HSE06 predicts that a (1 0 0) slab of Al2AuGaLa (Imm2, No. 44) (6.5 Å film) (remark: doubtful) has a mean density of states in a window of roughly ±0.2 eV centred on E_F of 0.365 states/eV per atom.
r2SCAN+SOC gives a (0 1 0) slab of BaPtZn3 (Cmc21, No. 36) (12.0 Å film) a mean density of states in a window of roughly ±0.2 eV centred on E_F of 0.468 states/eV per atom.